| Crystal | Space group | Case | Functional | Vacuum work function [eV] |
|---|---|---|---|---|
| (110) monoclinic Ag2In3Sn2 surface | C2/m | 8.4 Å thin film | LDA | 4.30 |